Q: What does binary-encounter-Bethe (BEB) theory on Hartree-Fock orbitals with an ωB97M-V threshold give for gaseous AlMe(NMe3) (name: methyl(trimethylamine)aluminium) (remark: not checked against measurements)?
A: The total electron-impact ionization cross section at 8 eV is 1.12 Å², the total electron-impact ionization cross section at 10 eV is 2.30 Å², the total electron-impact ionization cross section at 12 eV is 3.31 Å², the total electron-impact ionization cross section at 15 eV is 4.91 Å², the total electron-impact ionization cross section at 20 eV is 8.42 Å² and the total electron-impact ionization cross section at 30 eV is 13.4 Å².

Q: What does binary-encounter-Bethe (BEB) theory on Hartree-Fock orbitals with an ωB97M-V threshold give for gaseous HfCl2(NEtMe) (name: dichloro(ethylmethylamido)hafnium) (remark: not checked against measurements; Hartree-Fock's electronic state may differ from DFT's)?
A: The total electron-impact ionization cross section at 8 eV is 0.195 Å², the total electron-impact ionization cross section at 10 eV is 0.562 Å², the total electron-impact ionization cross section at 12 eV is 1.08 Å², the total electron-impact ionization cross section at 15 eV is 3.07 Å², the total electron-impact ionization cross section at 20 eV is 7.67 Å² and the total electron-impact ionization cross section at 30 eV is 14.0 Å².